RPBE predicts that the Σ51 (117)[1-10] symmetric tilt grain boundary in fluorite CoSi2 (remark: not checked against measurements; may include another fault beside the boundary; a lower structure may exist; may depend on the cell's size) has an interfacial energy of the grain boundary of 0.905 J/m².
r2SCAN+rVV10 predicts that triethylaluminium adsorbed on a full inhibitor layer of (dimethylamino)trimethylsilane (bound by SiMe3(NMe2) + H* → SiC3H9* + C2H7N; 0.7 per nm²) on methylated amorphous SiO2 (a model of SiOCH), with 2.8 Si-CH3 and 1.4 OH per nm² (1.45 nm² cell) (remark: one patch of a glass that a learned potential made; the slab may have a lower form) has a minimum Al(molecule)–O(surface) distance of 2.11 Å, an Al height of the precursor above the pristine layer's top heavy atom of -1.3 Å and a net Bader charge of the adsorbed molecule of 0.03 e.
r2SCAN+rVV10 gives CO adsorbate on a hydroxylated TiO2(001) anatase surface with a terminal OH coverage of 4.7 per nm² (adsorbed without dissociation, 0.78/nm²) (remark: the real surface's reconstruction is left out) a net charge of the adsorbed species by Bader partitioning of 0.02 e and a change in vacuum level on adsorption of -0.06 eV.
r2SCAN+rVV10 predicts that polar orthorhombic ZrO2 (space group Pca2_1) with 6.25% of the cations replaced by Sc and 3.12% by Mo (fully relaxed, single Zr29Sc2MoO64 SQS) has an effective coordination number of Sc of 6.4, an average bond length of Sc of 2.149 Å, an effective coordination number of Zr of 6.7, an average bond length of Zr of 2.143 Å, an effective coordination number of Mo of 5.8 and an average bond length of Mo of 1.946 Å.
r2SCAN meta-GGA predicts that the point defect Li_In in c-In2O3 (In site, CN = 6 (O), d_avg = 2.19 Å, M = 1 μB (q = -1), 0 μB (q = -2)) (remark: one charge is never the lowest (negative U); such barriers missed their lab check, and real ones can be far lower) has a classical electron capture barrier at charge -1 from the configuration coordinate diagram of 0.00 eV.
r2SCAN meta-GGA predicts that Sr on Hf's site next to interstitial H in HfZrO4 (Pc) (polar orthorhombic phase, Hf and Zr in alternate (001) planes, charge -3, C1 symmetry, local vibrational mode: the highest of 3) has a harm. freq. of 1472 cm-1 and a harmonic frequency with the defect's H replaced by D of 1053 cm-1.
HSE06 hybrid DFT predicts that interstitial H near a-SiO2 on a-InGaZnO4, model 2 (host a-InGaZnO4, depth from interface 1: 0.6 Å, bonded neighbors: 1 O at q = +1, 1 In and 1 Zn at q = -1, Fermi level: VBM of a-InGaZnO4, reservoir: H2 molecules) (remark: one site in one model; not checked against measurements) has an E^f (q = -1) of 3.30 eV.
r2SCAN meta-GGA gives F_i in amorphous InGaZnO4 with a low mass density of 5.24 g/cm³ (charge -1, as a fluoride ion, with F bonded to Zn at 2.13 Å, Zn at 2.17 Å, In at 2.28 Å) (remark: a learned potential made the glass) a highest harmonic frequency from a partial Hessian of the defect atoms only of 320 cm-1 and a Bader charge of that F of -0.81 e.
RPBE//rev-vdW-DF2 predicts that the elementary step CH3CNHCH3* + * → CH3CNHCH2* + H* on Ru(10-15) (remark: not checked against measurements) has a reaction energy relative to isolated adsorbed species, without coadsorbate interactions of -0.02 eV.
r2SCAN meta-GGA gives N on O's site in a stack of amorphous HfO2 between TaN(001) electrodes (2.1 Å from the electrode's outer plane at interface 1, at a site bonded to 3 Hf + 1 Ta, 8.0×10¹³ per cm²) (remark: one site in one model; not checked against measurements) a formation energy with the electron reservoir at the electrode Fermi level and N2 and O2 molecules as the atomic reservoirs of 2.39 eV.
CCSD(T)//ωB97X-D3(BJ) gives the gas-phase dissociative ionization e⁻ + NiMe2 → NiMe + CH3⁺ + 2 e⁻ (remark: not checked against measurements; a ground state's spin is unsure) a thermochemical reaction threshold ΔE(0 K) of 11.63 eV.
rev-vdW-DF2 gives OH_S in free-standing monolayer 1T-PtS2 (remark: its spin or shape changed in this method; a lower bound, as the guest's own compounds aren't counted; not checked against measurements) a neutral formation energy, Pt-rich, with O from O2 gas and H from H2 gas of -1.00 eV and a neutral formation energy, S-rich, with O from O2 gas and H from H2 gas of -0.50 eV.
transition-state theory on r2SCAN+rVV10 gives the reaction B-N + HF → B-F + H-N of one molecule with one B-N bond in a-BN with sp² hybridization (for one 1.48 Å B–N bond chosen for its low-energy transition state, attacked B coordinated by 3 N, leaving N by 3 B, B–N–B angles 102° and 143° to that bond) (remark: not checked against measurements; the glass is a bond-switching model; may be several orders of magnitude too high; the highest of 2 saddles; the H passes by way of another atom; no tunnelling or back reaction) an intrinsic rate constant at 25 °C with the molecule in place at the bond (log10 of the value in s⁻¹) of 11.6 and a common logarithm of the rate per bond in s⁻¹ at sorption equilibrium with 1 bar of gas at 25 °C of 11.6.
RPBE + transition-state theory with r2SCAN vibrations gives the Ti atom adsorbed on Si-terminated C54-TiSi2(111) (top atoms shifted to the lowest form found in the cut's own cell, with a the shortest axis and c the longest) (remark: the same calculation in r2SCAN missed its lab check on pure metals' adatoms; a lower path may exist; the path runs obliquely to this direction) a decimal logarithm of the defect diffusivity in cm²/s for surface migration along [-110] at 300 °C of -16.3, a common logarithm of the surface mass-transport product δD (cm³/s) for diffusion along [-110] in stoichiometric material at 100 °C of -42.0, a common logarithm of the surface mass-transport product δD (cm³/s) for diffusion along [-110] in stoichiometric material at 300 °C of -31.4 and a common logarithm of the surface mass-transport product δD (cm³/s) for diffusion along [-110] in stoichiometric material at 400 °C of -28.4.
LAK + defect scattering theory predicts that the point defect V_Al in Al3Sc intermetallic (Pm-3m, No. 221) (remark: not checked against measurements) has a residual resistivity per atomic percent in the dilute limit of 11.3 μΩ cm per at.%.
rev-vdW-DF2//r2SCAN+rVV10 gives initially clean Si(100)-p(2×2) with buckled dimers after adsorption of 1.7 Cl atoms per nm² (surface unit cell of 1.18 nm²) (remark: r2SCAN+rVV10 missed its lab check on level shifts) a surface-modification-induced change in vacuum level relative to the electrostatic potential at the slab center of 0.26 eV.
G0W0 from r2SCAN + r2SCAN relaxation energies gives the point defect Si_O in dysprosium oxide Dy2O3 (Ia-3, No. 206) (remark: the host's gap may be too narrow; not converged with the cell's size; not checked against measurements; 4f levels left out) a (0/2-) CTL above the VBM of 5.04 eV.
r2SCAN+rVV10//rev-vdW-DF2 gives loss of one I atom from adsorbed WI3 to the surface, forming WI2* and I*, on Si-terminated WSi2(112) in the tetragonal phase (remark: the same calculation in rev-vdW-DF2 missed its lab check) an activation barrier relative to the adsorbed reactant of 0.03 eV.
scalar-relativistic CCSD(T) predicts that a free pair of neutral hydrogen and molybdenum atoms (lowest electronic state found, classical scattering, repulsive part of the potential, vs. center-of-mass energy) (remark: not checked against measurements) has an elastic momentum-transfer cross section Qm at 100 eV of 1.09 Å², an elastic momentum-transfer cross section Qm at 300 eV of 0.512 Å², an elastic momentum-transfer cross section Qm at 1000 eV of 0.172 Å² and an elastic momentum-transfer cross section Qm at 3000 eV of 0.0543 Å².
r2SCAN meta-GGA predicts that interstitial gold diffusion in hafnium nitride HfN (Fm-3m, No. 225) (remark: not checked against measurements) has an Em (3D) of 2.86 eV, a dissolution energy of Au at the rate-limiting saddle point (reference: bulk gold) of 13.24 eV, an energy of the true interstitial relative to the lowest-energy configuration, in which it occupies a host site of 2.76 eV and a direct interstitial hopping barrier (no intermediate substitutional configuration) of 0.10 eV.
r2SCAN+rVV10 predicts that Ca and Si co-doped wurtzite AlN (8.33% and 8.33% of cation sites, respectively) ((0001) film, -2% biaxial strain, one Al40Ca4Si4N48 SQS) (remark: not checked against measurements) has an a-axis lattice constant of 3.078 Å and a cell parameter c of 5.099 Å.
B3LYP-D4/C-PCM with no outer waters gives [W(OH)4(H2O)2] (solvent: water) (distorted octahedral, triplet) a bond distance d(O–H) for the H with the most positive atomic charge of 0.973 Å, a ZPE correction of 265.0 kJ mol⁻¹ and a number of atoms coordinated to W of 6.
r2SCAN+rVV10 gives the reaction Si-H + HBr → Si-Br + H2 of one molecule with one Si-H bond in hydrogenated amorphous silicon carbonitride (a-SiCN:H, 39 at.% H, Si36N22C28H54 cell) (single typical site, bond length 1.5 Å, target Si coordination: 1 H, 1 N, 2 C, leaving H coordination: 1 Si) (remark: this method missed its lab check on reaction energies; the glass is a bond-switching model) a ΔE_rxn (vs. free molecule + empty glass, by-product removed to the gas phase, negative = favourable) of -1.03 eV.
HSE06 hybrid DFT predicts that a threefold-coordinated Si atom with one dangling bond and three Si neighbours, near the interface between Si2N2O and Si(001) (1.0 Å into the Si from interface 2, total charge 0, reaction: Si-H + H′2 → Si-H′ + HH′) (remark: one path at one site in one model; this method missed its lab check) has a reactant-state energy measured from the neutral passivated site and a gas-phase H2 molecule at infinite separation of 0.82 eV, a relative energy of the transition structure (zero: neutral passivated defect alone + gaseous H2) of 2.70 eV and a relative energy of the final state (zero = neutral passivated site alone + H2 gas) of 0.82 eV.